{"formula": "P/Ag(100) (single adatom)", "xc": "r²SCAN+rVV10", "remark": "this method missed its lab check on barriers", "Ed (hopping, easiest direction) [eV]": 1.044}
{"formula": "MoO₂Br₂ adsorbed on Al-precovered Mo(110) with 14.3 Al atoms per nm²", "case": "A = 1.12 nm²", "xc": "r²SCAN+rVV10//rev-vdW-DF2", "remark": "the same calculation in rev-vdW-DF2 missed its lab check on clean surfaces; an adsorbed state may be short-lived; it may split as it lands", "ΔE_ads (negative for stable adsorption) [eV]": -4.85, "coverage-induced change in adsorption energy from the clean surface (positive if weaker) [eV]": 1.19}
{"formula": "the reaction AlI3* → AlI2* + I* on Al/Ni-terminated NiAl(110) precovered with 3.0 (EtCp) per nm²", "case": "1.64 nm² cell", "xc": "harmonic transition-state theory on rev-vdW-DF2", "remark": "this method missed its lab check on clean surfaces' barriers; an adsorbed state may be short-lived; it may split as it lands; the saddle has no imaginary mode on a rigid slab; may be too fast, as any rise to the separated fragments isn't counted", "base-10 logarithm of the forward reaction rate constant in s⁻¹ at 200 °C": -0.3, "base-10 logarithm of the forward reaction rate constant in s⁻¹ at 300 °C": 1.9, "base-10 logarithm of the forward reaction rate constant in s⁻¹ at 400 °C": 3.5}
{"formula": "a free-standing (101) film of 8 cation layers cut from polar orthorhombic (Pca21) Hf0.5Zr0.5O2", "case": "polar axis c, Hf and Zr in alternate planes, with 4 H2O taken up on each face and 1 × (H⁺ taken off on the positive face and H⁺ added on the negative face) per 37 Å² cell", "xc": "LDA on r²SCAN+rVV10 geometries", "remark": "not checked against measurements; the bare film is only metastable", "change in total energy per cell when the adsorbate-free film takes up H₂O (negative if stabilizing) [eV]": -14.279}
{"formula": "GaInO₄Zn", "sg": "R3m", "case": "Gd dopant on a Zn site, ordered approximant, net defect charge +1 e", "xc": "r²SCAN", "distance of the gadolinium atom from its nominal lattice position [Å]": 0.02}
{"formula": "non-crystalline Ga₂O₃", "case": "O atom (bonded to 3 Ga; 2.82 Å from the defect) at an O vacancy holding one H (charge +1; as H on metal; the missing O was bonded to 3 Ga; nearest metals Ga at 1.7 Å, Ga at 2.1 Å, Ga at 2.3 Å, Ga at 3.3 Å and Ga at 3.3 Å)", "xc": "HSE06 on r²SCAN geometries", "remark": "such values missed their lab check; a learned potential made the glass", "¹⁷O C_Q [MHz]": 6.30}
{"formula": "Ge(111), with one H on each top Ge atom", "case": "etch step (*Ge)Ge(OH)3 + H2O(g) → *GeH + Ge(OH)4(g) (H2O breaking the last Ge-Ge back bond), 1.25 nm² cell", "xc": "HSE06-D3(BJ)//r²SCAN+rVV10 with a ωB97M-V cluster correction", "remark": "not checked against measurements", "energy of adsorption before reaction (negative = favourable) [eV]": -0.47, "overall reaction energy (isolated reactants to isolated products) [eV]": 0.43, "adsorbed product complex energy with respect to the isolated reactants [eV]": 0.12, "desorption energy E_des of the volatile product [eV]": 0.31}
{"formula": "nitrogen substituting for oxygen near the interface of amorphous SiO₂ on amorphous InGaZnO₄", "case": "z = 0.3 Å into a-SiO₂ (z = 0 at interface 1), bonding neighbors: 1 In, 1 Si, 1 Zn", "xc": "TASK", "remark": "one site in one model; includes a wider rearrangement of the stack; not converged with the cell's size; the same calculation in HSE06 missed its lab check", "U_eff (q = +2) [eV]": -0.64, "U_eff (q = +1) [eV]": -0.14, "U_eff (q = 0) [eV]": 0.78}
{"formula": "six-coordinate site of α-AlF₃(011̄2)", "case": "ligand transfer F* + Sn(acac)2 → acac* + SnF(acac), which hands acac to a top Al atom (originally bonded to 6 F), cell area 1.92 nm²", "xc": "HSE06-D3(BJ)//r²SCAN+rVV10", "remark": "r2SCAN+rVV10 missed its lab check on barriers; a lower path may exist; the saddle may be that of another motion", "activation barrier from an intermediate [eV]": 1.39, "energy of the TS referenced to the separated reactants [eV]": -1.27, "activation energy of the reverse reaction, measured from the adsorbed products [eV]": 2.43}
{"formula": "homogeneous gas reaction RhH(PF₃)₄ + NH₂ → Rh(PF₃)₄ + NH₃ (abstraction route)", "xc": "ωB97X-D3(BJ)", "reacting Rh-H bond length in reactant 1 [Å]": 1.59, "Mayer's bond order for the reacting rhodium-hydrogen bond in the first-listed reactant": 0.77, "Rh partial charge in the first reactant (Hirshfeld scheme) [e]": -0.02}
{"formula": "β-N₄Si₃", "case": "Au in an interstitial position, BTE-RTA, T = 300 K, q = +1, n_def = 1e20 cm⁻³, carrier-phonon scattering not included", "xc": "r²SCAN + T-matrix and Boltzmann transport", "remark": "this method missed its lab check on dopants that give free carriers; the defect's scattering is probably a little low; this method makes the pure crystal's conductivity far too high", "phonon frequency at 50% cumulative lattice thermal conductivity [THz]": 6.5, "MFP at the 50% point of the phonon thermal conductivity accumulation function [nm]": 100}
{"formula": "Q³ α-cristobalite SiO₂(101) surface (4.9 SiOH nm⁻²)", "case": "band of the C-H stretch of CH2 bonded to two C (the lower in wavenumber of 2 such; one mode per cell) at the reacting site after the step Ru(chd)(CO)3 → Ru(chd)(CO)2* + CO (chd = 1,3-cyclohexadiene), simulation cell of 1.6 nm²", "xc": "rev-vdW-DF2", "remark": "the product may have lower forms", "d_avg of the bonds involved in the stretching mode [Å]": 1.107}